{"compound": "hexagonal calcium zinc germanide (CaZnGe)", "space_group": "No. 194", "system": "(11-20) surface, 6.4 Å film", "method": "DFT-PBEsol", "surface formation energy [J m⁻²]": 1.20}